DFT results

Q³ α-cristobalite SiO2(101) surface (4.9 SiOH nm⁻²), band of the Hf-O stretch of OH bonded to Hf (mixed with the bend of OH bonded to Hf; the lower in wavenumber of 2 such; 2 modes per cell) at the reacting site before the step Hf-O-H* + HfCl4 → Hf-O-HfCl3* + HCl (earlier: HfCl4 binds at O-H and loses Cl as HCl, then H2O replaces the grafted group's Cl with OH, releasing HCl (three times)), A_cell = 1.6 nm² | rev-vdW-DF2 (remark: not checked against measurements) | I_IR per cell (E ⊥ surface) 5.2 km/mol